{"compound": "Si–Si bond rupture in aqueous medium with F⁻ as the etching species (silicon represented by the cluster Si(SiH₃)F₂–SiH₃)", "system": "with 3 extra explicit water molecules and 1 M etchant, via an associative route other than the lowest route identified", "method": "ωB97M-V/SMD//B3LYP-D4", "remark": "this method missed its lab check; rough, as a constrained structure stands in for a saddle", "Gibbs energy of activation at 25 °C taken as the largest increase from the reactants or any preceding minimum [kJ/mol]": 57.2}
{"compound": "wurtzite AlN with 8.33% Gd on the cation sublattice", "system": "(0001) layer biaxially strained by 0%, one Al₄₄Gd₄N₄₈ quasirandom cell, no configurational averaging", "method": "LDA", "remark": "the same calculation in HSE06 missed its lab check; 4f levels left out", "calculated band-gap energy (counting any defect levels) [eV]": 3.61}